Calculated properties

crystal; space group; system; theory; remark; result
SrP8N14; Cmcm; free carriers (electrons); HSE06+SOC; -; "600 K Seebeck coefficient when doped to 1e+18 carriers per cubic centimeter -586 μV/K; 600 K Seebeck coefficient when doped to 1e+19 carriers per cubic centimeter -388 μV/K; 600 K Seebeck coefficient when doped to 1e+20 carriers per cubic centimeter -198 μV/K; 600 K Seebeck coefficient when doped to 1e+21 carriers per cubic centimeter -62 μV/K"
NiSi2(110)/SrBi2Ta2O9(100) stack; -; -; r²SCAN+rVV10; this method failed a lab check: work of separation; work of separation 1.61 J/m^2
Pb8Zn(BO3)6; R-3; evaluated at temperature T = 300 K; r²SCAN; -; "percentage contribution of four-phonon processes to the scattering of heat-carrying phonons 21; wave-like tunneling share of κL in percent 53"
α-Bi2O3; P21/c; Pb on Bi's site, site 4e at 0.02 0.18 0.36, in the growth that favours it most; r²SCAN with HSE06 band edges; -; formation energy at the VBM for charge state +1 -0.09 eV
BaAg2O2; I41/amd; La on Ba's site, in equilibrium with the phases into which the crystal would decompose; r²SCAN with HSE06 band edges; further charges may be stable; formation energy at the VBM for charge state +1 -0.36 eV
RbCoRhS3; P21/m; -; r²SCAN; With all its spins parallel, the crystal lies 53 meV per spin above this order in r2SCAN, which is far more than in the model. So its spins don't follow the model, and none of these values can be relied on; Weiss constant θ 79 K
La4GeSi3; Cm; -; r²SCAN; -; "E_above_hull 9 meV per atom; D(EF) 0.64 per eV per atom; Sommerfeld constant without mass enhancement 12.00 mJ/(mol K²)"
β-aluminum titanate; Cmcm; Co-on-Ti substitution, growth conditions most conducive to defect formation; r²SCAN with HSE06 band edges; -; formation energy at the VBM for charge state +3 -0.39 eV